## PbGe<sub>11</sub>O<sub>16</sub> (space group C222)
MACE-MPA-0 (machine-learned potential) results
formation energy referenced to the P42/mbc phases of Pb<sub>3</sub>O<sub>4</sub> and Ge<sub>3</sub>O<sub>4</sub>: 79.19 meV/atom